Simulation summary

Crystal & Space group & Case & expt. & Method & Remark & Result \\
\hline
triclinic Ag16Cd7TiSi8O32 & P1 & - & - & DFT-HSE06 & - & calculated energy gap 1.0 eV \\
rock-salt TiN & Fm-3m & (100) surface & - & RPBE & - & RPBE adsorption energy of H 0.396 eV \\
monoclinic Sc4Se3S2 & C2/m & - & - & DFT-r2SCAN & - & shear elastic modulus 45 GPa; Young's modulus 110 GPa \\
Nb2WB2 & P4/mbm & - & - & DFT-r2SCAN & - & shear elastic modulus 205 GPa; Young's modulus 497 GPa \\
orthorhombic Sr2Bi2S5 & Pnma & - & - & r2SCAN+rVV10 & - & magnetic moment 0.0 μ_B/atom \\
Magnéli phase V3O5 & P2/c & - & optical gap = 0.62 eV (298 K) & r2SCANh & - & calculated energy gap 1.2 eV \\
triclinic Sc11Nb3O24 & P1 & - & - & r2SCAN+rVV10 & - & shear elastic modulus 82 GPa; Young's modulus 214 GPa \\
orthorhombic TbB3O6 & Pbcn & - & - & DFT-r2SCAN & 4f moments left out & magnetic moment 0.0 μ_B/atom \\
orthorhombic Y2AuS & Cmcm & - & - & DFT-HSE06 & - & calculated energy gap 0.0 eV \\
Ti15MoS32 & R-3m & no spin & - & r2SCANh & - & calculated energy gap 0.0 eV \\
tetragonal TaFe2B2 & I4/mmm & - & - & DFT-r2SCAN & the magnetic order is undecided & maximum local magnetic moment 2.16 μ_B; magnetization 1.00 T; abs((N_↑ − N_↓)/(N_↑ + N_↓)) at E_F 13 %; E(lowest non-FM order) − E(FM) 1 meV per magnetic atom \\
Ni2HfGe & Cmcm & (130) surface, no spin & - & DFT-r2SCAN & - & WF 4.5 eV \\